Calculated properties

Q: What does r2SCAN+rVV10 give for hexagonal LaNbGe$_{3}$ (P6$_{3}$/mmc)?
A: The elastic shear modulus is 70 GPa and the Young's modulus is 174 GPa.

Q: What does r2SCAN give for rhombohedral Mg$_{3}$RuO$_{6}$ (R$\bar{3}$)?
A: The elastic shear modulus is 63 GPa and the Young's modulus is 165 GPa.

Q: What does r2SCAN+U give for triclinic Sr$_{8}$Y$_{3}$Cu$_{8}$BeNb$_{4}$O$_{32}$ (P1)?
A: The elastic shear modulus is 64 GPa and the Young's modulus is 165 GPa.

Q: What does r2SCAN+rVV10 give for Cs2PtSe2 (Immm)?
A: The elastic shear modulus is 14 GPa and the Young's modulus is 37 GPa.